DFT results

compound, space group, theory, volume [Å³/atom]
CuBe2AlTe3Se, P1, DFT-HSE06, 23
InAlO2, R-3m, r2SCAN+rVV10, 12
Ba7Ge2S6, Imm2, r2SCANh, 33
CuInZr2S6, P-1, r2SCANh, 22